| compound | space group | theory | attenuation length at a wavelength of 30.4 nm from time-dependent DFT [nm] | attenuation length at a wavelength of 58.4 nm from time-dependent DFT [nm] | R(30.4 nm) from TDDFT [%] | R(58.4 nm) from TDDFT [%] |
|---|---|---|---|---|---|---|
| Os<sub>2</sub>BeAl | Fm-3m, cubic | r2SCAN meta-GGA | 22.2 | 7.2 | 1.1 | 33.9 |